Simulation summary

ScAl₃ (Pm3̄m, #221), L1₂ structure, uniaxial-stress compression along [110]
functional: r2SCAN meta-GGA
remark: past the first instability in r2SCAN
shortest Al–Al bond length at peak stress among bonds present in the unstrained crystal: 2.02 Å
longest Al–Al bond length at peak stress (bonds as defined in the unstrained crystal): 2.98 Å
smallest aluminum–scandium separation at maximum stress between atoms that were neighbours at zero strain: 2.02 Å
largest separation of initially neighbouring aluminum and scandium atoms at the highest stress reached: 2.98 Å